Simulation summary

double perovskite AuAgCs2Cl6 (No. 139); hybrid DFT (HSE06) (remark: doubtful: two programs disagree under PBEsol); CBM effective mass: 0.78 mₑ
intermetallic Hf8Sn (No. 139), (101) slab, thickness t = 7.8 Å; DFT-PBEsol; surface formation energy: 2.08 J/m^2